Calculated properties

Task: estimate the r²SCAN+rVV10 result for tetragonal In₂SnS (indium tin sulfide) in I-42d.
Answer: calculated density 5.17 g/cc, E_hull (compound itself excluded from the hull) 80 meV/atom, cohesive energy 3.24 eV per atom and DOS at the Fermi level 0.00 per eV per atom

Q: What does r²SCAN+rVV10 give for cubic Cs₂RbYBr₆ (cesium rubidium yttrium bromide) in Fm-3m?
A: The calculated density is 3.65 g/cc, the E_hull (compound itself excluded from the hull) is 55 meV/atom and the cohesive energy is 3.65 eV per atom.

Task: estimate the r2SCAN result for tetragonal Zr₂Si (zirconium silicide) in I4/mcm.
Answer: calculated density 6.01 g/cc, E_hull (compound itself excluded from the hull) -46 meV/atom, cohesive energy 6.18 eV per atom and DOS at the Fermi level 0.44 per eV per atom
In experiments on Zr2Si (I4/mcm), the density is 6 g/cm³ (C16).

Task: estimate the r2SCAN result for Co5Al4Si in P4/mmm.
Answer: calculated density 6.44 g/cc, E_hull (compound itself excluded from the hull) 15 meV/atom, cohesive energy 4.78 eV per atom and DOS at the Fermi level 0.31 per eV per atom

Task: estimate the r²SCAN+rVV10 result for hexagonal intermetallic CaNi₃Al₂ in P6/mmm.
Answer: calculated density 5.07 g/cc, E_hull (compound itself excluded from the hull) 16 meV/atom, cohesive energy 4.53 eV per atom and DOS at the Fermi level 0.41 per eV per atom

Task: estimate the r²SCAN+rVV10 result for zinc-blende GaBi.
Answer: calculated density 7.34 g/cc, E_hull (compound itself excluded from the hull) 5 meV/atom, cohesive energy 2.78 eV per atom and DOS at the Fermi level 0.05 per eV per atom

Task: estimate the r2SCAN result for monoclinic LaAgZnAs₂ (lanthanum silver zinc arsenide) in P2₁/m.
Answer: calculated density 6.75 g/cc, E_hull (compound itself excluded from the hull) -9 meV/atom and cohesive energy 3.64 eV per atom

Q: What does r2SCAN give for thortveitite-type Mg₂P₂O₇?
A: The calculated density is 3.15 g/cc, the E_hull (compound itself excluded from the hull) is -20 meV/atom and the cohesive energy is 5.50 eV per atom.
As measured, Mg2P2O7 (monoclinic, P21/c) has a density of 3.06 g/cm³.

Task: estimate the r2SCAN result for Na4TeO5 in P-1.
Answer: calculated density 4.10 g/cc, E_hull (compound itself excluded from the hull) -80 meV/atom and cohesive energy 3.78 eV per atom

Q: What does r2SCAN give for hexagonal intermetallic CaCu₅ in P6/mmm?
A: The calculated density is 6.72 g/cc, the E_hull (compound itself excluded from the hull) is -30 meV/atom, the cohesive energy is 3.71 eV per atom and the DOS at the Fermi level is 0.38 per eV per atom.

Q: What does r2SCAN give for orthorhombic RbGd₂CuTe₄ (rubidium gadolinium copper telluride) in Cmcm?
A: The calculated density is 6.14 g/cc, the E_hull (compound itself excluded from the hull) is -4 meV/atom and the cohesive energy is 4.08 eV per atom.

Q: What does r2SCAN give for hexagonal Ti₂Ni₃Si (titanium nickel silicide) in P6₃/mmc?
A: The calculated density is 6.71 g/cc, the E_hull (compound itself excluded from the hull) is 19 meV/atom, the cohesive energy is 5.30 eV per atom and the DOS at the Fermi level is 0.86 per eV per atom.

Task: estimate the r2SCAN result for B-Ta2O5 in C2/c.
Answer: calculated density 8.75 g/cc, E_hull (compound itself excluded from the hull) -112 meV/atom and cohesive energy 7.39 eV per atom
When Ta2O5 (phase not stated) is measured, the cohesive energy is 7.16 eV per atom (atomization enthalpy at 298 K, from measured heats, thermochemical cycle). When Ta2O5 (rhombic) is measured, the density is 8.2 g/cm³.

Task: estimate the r2SCAN result for monoclinic Fe₅Ga₂Si (iron gallium silicide) in C2/m.
Answer: calculated density 7.51 g/cc, E_hull (compound itself excluded from the hull) 104 meV/atom, cohesive energy 4.27 eV per atom and DOS at the Fermi level 0.49 per eV per atom

Q: What does r2SCAN give for orthorhombic SrCaCuGe₃ (strontium calcium copper germanide) in Fmmm?
A: The calculated density is 4.99 g/cc, the E_hull (compound itself excluded from the hull) is 1 meV/atom, the cohesive energy is 3.84 eV per atom and the DOS at the Fermi level is 0.15 per eV per atom.

Task: estimate the r2SCAN result for tetragonal Sn₃Ge (tin germanide) in P-4m2.
Answer: calculated density 5.55 g/cc, E_hull (compound itself excluded from the hull) 40 meV/atom, cohesive energy 3.38 eV per atom and DOS at the Fermi level 0.04 per eV per atom

Q: What does r2SCAN give for Gd2CdSe4 in Fd-3m?
A: The calculated density is 5.98 g/cc, the E_hull (compound itself excluded from the hull) is 12 meV/atom and the cohesive energy is 4.49 eV per atom.
Experiment gives Gd2CdSe4 (Th3P4 type, I-43d) a density of 6.94 g/cm³.

Q: What does r2SCAN give for rhombohedral Li₈MnO₆ (lithium manganese oxide) in R-3?
A: The calculated density is 2.89 g/cc, the E_hull (compound itself excluded from the hull) is 31 meV/atom and the cohesive energy is 4.25 eV per atom.

Task: estimate the r2SCAN result for hexagonal Sc₂Mn₁₂GaGe₁₁ (scandium manganese gallium germanide) in P-6m2.
Answer: calculated density 7.26 g/cc, E_hull (compound itself excluded from the hull) 10 meV/atom, cohesive energy 3.84 eV per atom and DOS at the Fermi level 0.30 per eV per atom

Task: estimate the r2SCAN result for orthorhombic Ti₆Ge₅ (titanium germanide) in Ibam.
Answer: calculated density 6.19 g/cc, E_hull (compound itself excluded from the hull) 15 meV/atom, cohesive energy 5.03 eV per atom and DOS at the Fermi level 0.85 per eV per atom

Task: estimate the r2SCAN result for orthorhombic intermetallic La₃NiSn₂ in Pnma.
Answer: calculated density 6.59 g/cc, E_hull (compound itself excluded from the hull) 24 meV/atom, cohesive energy 4.59 eV per atom and DOS at the Fermi level 0.37 per eV per atom

Task: estimate the r²SCAN+U+rVV10 result for Cu2VO5 in P21/c.
Answer: calculated density 4.29 g/cc and E_hull (compound itself excluded from the hull) 104 meV/atom

Q: What does r2SCAN give for orthorhombic Y₃Te₂ (yttrium telluride) in Pnma?
A: The calculated density is 6.04 g/cc, the E_hull (compound itself excluded from the hull) is -4 meV/atom, the cohesive energy is 4.63 eV per atom and the DOS at the Fermi level is 0.38 per eV per atom.

Q: What does r²SCAN+U give for triclinic MgNiAs₂O₆ in P1?
A: The calculated density is 4.46 g/cc and the E_hull (compound itself excluded from the hull) is 59 meV/atom.

Q: What does r2SCAN give for monoclinic TaCo₂B (tantalum cobalt boride) in P2₁/c?
A: The calculated density is 12.04 g/cc, the E_hull (compound itself excluded from the hull) is 27 meV/atom, the cohesive energy is 6.33 eV per atom and the DOS at the Fermi level is 0.34 per eV per atom.

Task: estimate the r²SCAN+rVV10 result for tetragonal TiTe₄ (titanium telluride) in P4/mcc.
Answer: calculated density 6.34 g/cc, E_hull (compound itself excluded from the hull) 24 meV/atom, cohesive energy 3.46 eV per atom and DOS at the Fermi level 0.29 per eV per atom

Q: What does r2SCAN give for four-layer hexagonal BaRuO₃?
A: The calculated density is 6.97 g/cc, the E_hull (compound itself excluded from the hull) is -29 meV/atom, the cohesive energy is 5.42 eV per atom and the DOS at the Fermi level is 0.33 per eV per atom.

Q: What does r²SCAN+rVV10 give for cubic CsK₂Sb?
A: The calculated density is 3.54 g/cc, the E_hull (compound itself excluded from the hull) is -33 meV/atom and the cohesive energy is 1.95 eV per atom.

Q: What does r2SCAN give for tetragonal intermetallic Ni₄Rh in I4/mmm?
A: The calculated density is 9.90 g/cc, the E_hull (compound itself excluded from the hull) is 30 meV/atom, the cohesive energy is 4.78 eV per atom and the DOS at the Fermi level is 1.11 per eV per atom.

Task: estimate the r2SCAN result for monoclinic Sn₃Se₃S in P2₁/m.
Answer: calculated density 4.86 g/cc, E_hull (compound itself excluded from the hull) 30 meV/atom and cohesive energy 3.33 eV per atom

Task: estimate the r2SCAN result for monoclinic MnZnSb (manganese zinc antimonide) in P2₁/m.
Answer: calculated density 7.09 g/cc, E_hull (compound itself excluded from the hull) 38 meV/atom and DOS at the Fermi level 0.40 per eV per atom
In the lab, MnZnSb (ZrSiSe type, P4/nmm) shows a density of 7.11 g/cm³ (refined occupancies Mn 0.889, Zn 0.942, X-ray diffraction).

Q: What does r²SCAN+U give for tetragonal Ba₃CoO₅ (barium cobalt oxide) in I4/mcm?
A: The calculated density is 5.92 g/cc and the E_hull (compound itself excluded from the hull) is -12 meV/atom.